compound & space group & case & functional & remark & result \\
\hline
adsorbate-free Ta(110) & - & surface Ta atom (bonded to H and 10 Ta; level with the adsorbate-free surface's top heavy atom; one of 4 alike) beside reacted SiH4 (split into SiH (on Ta) and 3 × H (on Ta)), coverage 0.81 per nm² & r²SCAN on r²SCAN+rVV10 geometries & other products may be lower & Bader charge on Ta in the ground state 0.05 e; Q_Bader of Ta (final state, incl. core-hole charge) -0.65 e; range (max − min) of Ta 4f7/2 shifts over like atoms in the initial-state approximation 0.09 eV \\
hexagonal NbSi₂ & P6₂22 & vacancy-assisted Ta migration, on Nb's site, paired with a vacancy of Nb & r2SCAN & - & QTAIM charge of Ta in the ground-state configuration 0.94 e; μ(Ta) in the lowest-energy state 0 Bohr magnetons; relaxation volume in the lowest-energy state -5.0 Å^3; minimum Ta-Si distance in the ground state 2.61 Å; minimum Ta-Nb distance in the ground state 3.23 Å \\
bare θ-TaN(0001), ending in Ta & - & surface Ta atom (bonded to 3 N, and to C of the adsorbate; level with the adsorbate-free surface's top heavy atom) beside reacted HCOOH (split into CH2O (on Ta) and O (on Ta)), coverage 1.12 per nm² & r²SCAN on r²SCAN+rVV10 geometries & the surface is metastable, as it has a lower form; other products may be lower & Bader charge on Ta in the ground state 1.09 e; Q_Bader of Ta (final state, incl. core-hole charge) 0.40 e \\
hydroxylated hexagonal La2O3(0001), with 10.0 OH per nm² & - & Ta atom (in C12H29N3Ta; bonded to 3 N, and to 2 O of the surface) of the adsorbed product of the step O-H* + Ta(NtBu)(NEt2)3 → O-Ta(NtBu)(NEt2)2* + HNEt2, coverage 0.83 per nm² & r²SCAN on r²SCAN+rVV10 geometries & one of several forms of this termination; the surface is metastable, as it has a lower form; the product may have lower forms; a little less sure, as it converged slowly & Q_Bader of Ta (final state, incl. core-hole charge) 2.35 e; Bader electron gain ΔN of the adsorbate in response to core ionization (overestimates the transferred charge) 0.34 \\